DFT results

* C10H18Cl4CoN2O2 in P-1, no. 2: r²SCAN+rVV10 shifted to the HSE06 gap refractive index at long wavelengths 1.63, electronic permittivity 2.64, refractive index at 589 nm 1.64, birefringence at long wavelengths 0.122, birefringence at 589 nm 0.130, Abbe number 51
* Cl4KY in P2/c, no. 13: r²SCAN+rVV10 shifted to the HSE06 gap refractive index at long wavelengths 1.67, electronic permittivity 2.80, refractive index at 589 nm 1.70, birefringence at long wavelengths 0.040, birefringence at 589 nm 0.044, Abbe number 41